DFT results

| Formula | Space group | Case | experiment | Method | Result |
|---|---|---|---|---|---|
| NiGeO2 | P2_1 | - | - | r2SCAN+U | density 4.37 g/cm^3; energy above the lowest-energy combination of other phases 290 meV per atom |
| LiBSe2 | I-42d | - | - | r²SCAN | density 4.10 g/cm^3; energy above the lowest-energy combination of other phases 9 meV per atom; atomization energy per atom 3.87 eV/atom |
| B1 scandium antimonide | - | - | - | rev-vdW-DF2 | density 5.54 g/cm^3; energy above the lowest-energy combination of other phases -158 meV per atom; electronic density of states at the Fermi level N(EF) 0.18 per eV per atom |
| orthorhombic NbSrO3 | - | - | - | r²SCAN | density 5.80 g/cm^3; energy above the lowest-energy combination of other phases -1 meV per atom; atomization energy per atom 6.45 eV/atom; electronic density of states at the Fermi level N(EF) 0.26 per eV per atom |
| SbS | P-3m1 | - | - | r2SCAN+rVV10 | density 4.95 g/cm^3; energy above the lowest-energy combination of other phases 79 meV per atom; atomization energy per atom 3.12 eV/atom; electronic density of states at the Fermi level N(EF) 0.04 per eV per atom |
| zeta-dimanganese nitride | Pbcn | - | Mn2N (phase not stated): density 6.572 g/cm³ (X-ray density) | r²SCAN | density 6.18 g/cm^3; energy above the lowest-energy combination of other phases 38 meV per atom; atomization energy per atom 4.20 eV/atom; electronic density of states at the Fermi level N(EF) 0.35 per eV per atom |
| Rb2PbSe2 | P21/c | - | - | r2SCAN+rVV10 | density 4.68 g/cm^3; energy above the lowest-energy combination of other phases 14 meV per atom; atomization energy per atom 3.08 eV/atom |
| chalcopyrite silver gallium selenide | - | - | density 5.7 g/cm³ (chalcopyrite, 298 K), cohesive energy 3.651 eV per atom (mass spectrometry) | r2SCAN+rVV10 | density 5.69 g/cm^3; energy above the lowest-energy combination of other phases -28 meV per atom; atomization energy per atom 3.42 eV/atom |
| LiCu4Se4 | P-3m1 | no spin | - | r²SCAN | density 5.79 g/cm^3; atomization energy per atom 3.41 eV/atom; electronic density of states at the Fermi level N(EF) 0.27 per eV per atom |
| HfGeO4 | I41/a | - | - | r2SCAN+rVV10 | density 8.50 g/cm^3; energy above the lowest-energy combination of other phases -21 meV per atom; atomization energy per atom 6.59 eV/atom |
| In6Ba4O13 | Iba2 | - | - | PBEsol | density 6.69 g/cm^3; energy above the lowest-energy combination of other phases 37 meV per atom |
| Ni4ZnO5 | C2/m | - | - | r²SCAN | density 6.89 g/cm^3; energy above the lowest-energy combination of other phases 29 meV per atom; atomization energy per atom 4.66 eV/atom |
| TiHf2N3 | I4/mmm | - | - | r²SCAN | density 11.21 g/cm^3; energy above the lowest-energy combination of other phases 31 meV per atom; atomization energy per atom 7.19 eV/atom; electronic density of states at the Fermi level N(EF) 0.34 per eV per atom |
| Ba4SbAsO | I4mm | - | - | r²SCAN | density 5.15 g/cm^3; energy above the lowest-energy combination of other phases -6 meV per atom; atomization energy per atom 4.13 eV/atom |
| Sn3GaSr2 | P6_3/mmc | - | - | r²SCAN | density 5.36 g/cm^3; atomization energy per atom 3.26 eV/atom; electronic density of states at the Fermi level N(EF) 0.332 per eV per atom |
| ZnNiBa2 | Amm2 | - | - | r²SCAN | density 4.77 g/cm^3; energy above the lowest-energy combination of other phases 80 meV per atom; atomization energy per atom 2.60 eV/atom; electronic density of states at the Fermi level N(EF) 0.69 per eV per atom |